Computed values

Task: estimate the r²SCAN+rVV10 result for a 4-atom Re cluster on bare CoSi2(111), ending in a Si-Co-Si trilayer (lowest flat-lying form) (remark: the program warned about an electronic state; the flat form isn't level).
Answer: min. d(Re–Re), intracluster 2.46 angstrom, shortest distance to a surface Si atom 2.37 angstrom, cluster charge by Bader (QTAIM) partitioning -1.06 e, Hirshfeld-partitioned net spin moment on the supported cluster 1.7 μ_B and metal–support adhesion energy of the whole cluster, with the free cluster held in its adsorbed shape (positive if bound) 18.39 eV

Task: estimate the DFT (PBEsol) result for a 6-atom Re cluster on bare θ-TaN(0001), ending in Ta (lowest heaped or upright form).
Answer: min. d(Re–Re), intracluster 2.40 angstrom, shortest distance to a surface Ta atom 2.50 angstrom, cluster charge by Bader (QTAIM) partitioning -2.27 e, Hirshfeld-partitioned net spin moment on the supported cluster 0.0 μ_B and metal–support adhesion energy of the whole cluster, with the free cluster held in its adsorbed shape (positive if bound) 21.67 eV

Q: What does RPBE give for Re3/Co(0001) (lowest flat-lying form)?
A: The min. d(Re–Re), intracluster is 2.43 angstrom, the shortest distance to a surface Co atom is 2.41 angstrom, the cluster charge by Bader (QTAIM) partitioning is 0.08 e, the Hirshfeld-partitioned net spin moment on the supported cluster is 1.2 μ_B and the metal–support adhesion energy of the whole cluster, with the free cluster held in its adsorbed shape (positive if bound) is 9.14 eV.

Task: estimate the r²SCAN+rVV10 result for an adsorbed Re2 cluster on the basal plane of monolayer 1T-HfS₂ (lowest heaped or upright form).
Answer: min. d(Re–Re), intracluster 2.19 angstrom, shortest distance to a surface S atom 2.33 angstrom, cluster charge by Bader (QTAIM) partitioning 0.61 e, Hirshfeld-partitioned net spin moment on the supported cluster 2.2 μ_B and metal–support adhesion energy of the whole cluster, with the free cluster held in its adsorbed shape (positive if bound) 4.49 eV

Task: estimate the r²SCAN+rVV10 result for a 6-atom Re cluster on bare NiAl(110) (lowest flat-lying form).
Answer: min. d(Re–Re), intracluster 2.30 angstrom, shortest distance to a surface Ni atom 2.46 angstrom, cluster charge by Bader (QTAIM) partitioning -2.67 e, Hirshfeld-partitioned net spin moment on the supported cluster 2.0 μ_B and metal–support adhesion energy of the whole cluster, with the free cluster held in its adsorbed shape (positive if bound) 16.09 eV